Simulation summary

OH-terminated α-cristobalite SiO2(101) with 4.9 single Si-OH groups per nm², band of the O-H stretch of hydrogen-bonded OH bonded to Si (one mode per cell) at the reacting site before the step Zn-O-H* + HfCl4 → Zn-O-HfCl3* + HCl (earlier: ZnMe2 binds at O-H and loses Me as CH4, then H2O replaces the grafted group's Me with OH, releasing CH4), computational cell 1.6 nm² in area by PBEsol → average length of the stretching bonds 1.033 angstrom